Simulation summary

Within PBE0-D3(BJ)//ωB97X-D3(BJ), the gas-phase dissociative ionization e⁻ + CH2FCH=CH2 → allyl + F⁺ + 2 e⁻ (parent molecule: 3-fluoropropene, allyl: allyl radical) is found to have a thermochemical threshold at 0 K of 21.43 eV. Within r2SCAN+rVV10, a Cl atom (bonded to Ga) of intact adsorbed GaCl3 on clean a-InGaZnO4 slab (coverage = 0.86/nm2) (remark: one small patch, and a learned potential made the glass; partly dissociated, with a bond stretched by over 18%) is found to have a r(Cl-Ga) of 2.15 Å and a Δz above the uppermost heavy atom of the adsorbate-free surface of 1.2 Å. Within PBEsol+SOC + Landauer transport, the Pt-rich antiphase boundary on (1 1 1) with displacement vector 1/2[1 0 0] in fluorite PtAl2 (remark: the same calculation in r2SCAN missed its lab check on pure metals' clean boundaries) is found to have a RA product of 0.905 fΩ m², an average probability of electron reflection of 44.7 % and an area-normalised Landauer conductance, G/A of 0.4937 ×10¹⁵ S/m². the gas-phase reaction SMe2 → SMe + Me was studied in PBE0-D3(BJ), where its S-C bond length to the leaving ligand in the reactant equals 1.796 Å, its summed Wiberg-Mayer bond order to the departing ligand equals 1.03, its compliance-based force constant of the bond that breaks equals 316 N/m, its total Bader charge of the departing ligand in the reactant complex equals -0.01 e and its De to unrelaxed fragments equals 354 kJ mol⁻¹.